Computed values

Within DFT (r2SCAN), Sc on Hf's site next to Ta on Hf's site in HfZrO4 [Pc] (an ordered alloy, in its lowest form at each charge) (remark: the supercell may bias an open shell's anisotropy; not checked against measurements) is found to have a strain derivative of the defect formation energy, dE_f/dε, for biaxial tension in the (001) plane, q = -1, EF at the VBM of 33 meV/% and a linear coefficient of E_f(ε) for uniaxial stress in the [100] direction, ε > 0 in tension, charge state -1, εF at the VBM of 38 meV/%.
Zn on Cu's site next to a vacancy of O in Cu2O [Pn-3m] (in its lowest form at each charge) was studied in hybrid DFT (HSE06) (remark: the supercell may bias an open shell's anisotropy; not checked against measurements), where its biaxial strain coefficient of the defect formation energy ((001) plane, tensile positive), lowest value over all orientations, charge state 0 equals 28 meV/%, its largest (most positive or least negative) strain derivative of the formation energy among defect orientations, (001) biaxial tension, q = 0 equals 30 meV/%, its rate of change of the formation energy with uniaxial-stress tensile strain along [110], q = 0, lowest value over orientations equals 5 meV/% and its maximum ∂E_form/∂ε over orientations, uniaxial tension along [110] with lateral relaxation, charge state 0 equals 15 meV/%.